Calculated properties

formula & space group & system & functional & volume [Å³ per atom] \\
\hline
Cd$_2$ZnTe$_3$ & P3m1 & +0.5% biaxial strain in the (0001) plane & SevenNet-0 (machine-learned potential) & 34.2 \\
In$_2$Al$_3$P$_5$ & R$\bar{3}$m & - & MACE-MPA-0 (machine-learned potential) & 18.1 \\
Mg$_2$CdPd$_3$Zn$_2$ & Immm & - & SevenNet-0 (machine-learned potential) & 16.2 \\
CsCu3S2 & P-3m1 & - & GGA-PBEsol & 26.3 \\